Simulation summary

When a neutral O interstitial in LiBC in P63/mmc (54-atom cell, from the pure elements) is calculated with DFT-PBE, the defect formation energy is -0.18 eV.

When the neutral point defect V_Ga in SrGa2Se4 (strontium selenogallate) in Cccm, No. 66 (28-atom supercell, elemental reference states) is calculated with DFT (r2SCAN), the defect formation energy is 4.20 eV.

When a neutral Si vacancy (site 5 of 5) in Ge6Si5C in P3m1 (36-atom cell, from the pure elements) is calculated with DFT-PBEsol, the defect formation energy is 2.81 eV.

We ran PET-OMAD-S (machine-learned potential) on the neutral point defect Cu_i in Ge2 Sc2 Te5 in P-3m1, No. 164 (36-atom supercell, elemental reference states) (remark: doubtful: it includes the strain energy of another functional's geometry) and found that its defect formation energy is 0.19 eV.